| crystal | case | theory | remark | quadrupole coupling C_Q of ²H [MHz] | field-gradient asymmetry η |
|---|---|---|---|---|---|
| low-density a-InGaZnO4 (ρ = 5.53 g/cm³) | H atom (neighbours Ga at 1.55 Å (which has 3 O); nearest O at 2.68 and 2.81 Å) at an O vacancy holding one H (charge +1; as H on metal; the missing O was bonded to 3 In and 1 Ga; nearest metals Ga at 1.9 Å, In at 2.5 Å, In at 2.5 Å, In at 2.6 Å and Ga at 3.3 Å) | DFT-r2SCAN | such values missed their lab check, which had only other elements; a learned potential made the glass | 0.083 | 0.06 |